First-principles data

crystal & space group & system & functional & remark & result \\
\hline
SbTe & No. 225 & lattice parameters set to BiTe values & PBEsol & doubtful & N(E) within ~0.2 eV of E_F 0.812 states/eV per atom; average electron speed at the Fermi level 11.62 10⁵ m/s \\
PdCd3 & No. 221 & - & PBEsol & - & N(E) within ~0.2 eV of E_F 0.305 states/eV per atom \\
TaWC & No. 156 & - & r²SCAN & - & N(E) within ~0.2 eV of E_F 0.324 states/eV per atom; average electron speed at the Fermi level 6.893 10⁵ m/s \\
LiMgP & No. 129 & - & PBEsol & doubtful & N(E) within ~0.2 eV of E_F 0.050 states/eV per atom \\
ordered Sn0.25Si0.25Ge0.5 & No. 160 & biaxially strained by -3% in the (0001) plane & PBE & - & N(E) within ~0.2 eV of E_F 0.097 states/eV per atom; elastic strain energy 20.28 meV/atom; direction-averaged in-plane stress σ_ip (positive for tension) -4.186 GPa \\
GaGe2SbTe5 & No. 156 & - & PBE & - & N(E) within ~0.2 eV of E_F 0.283 states/eV per atom \\
VGeSi & No. 43 & - & AM05 & - & N(E) within ~0.2 eV of E_F 0.605 states/eV per atom \\
PtSi & No. 186 & - & PBEsol & - & N(E) within ~0.2 eV of E_F 0.318 states/eV per atom; average electron speed at the Fermi level 9.365 10⁵ m/s; relative energy E_rel (reference: P213 structure) 174.7 meV/atom \\